DFT results

* ordered Zr2Ge0.5Si0.5 (space group I422, No. 97), (100) in-plane biaxial strain of -3%: HISS minimum optical phonon frequency ω_min at the Γ point (imaginary modes negative) 144.1 cm^-1
* LiZn2GaO4 (space group I-42m, No. 121): SevenNet-l3i5 (machine-learned potential) minimum optical phonon frequency ω_min at the Γ point (imaginary modes negative) 145.3 cm^-1